First-principles data

Mg2Pb4Se5I (#156), far configuration
functional: r2SCAN meta-GGA
d_min(I–I): 7.182 angstrom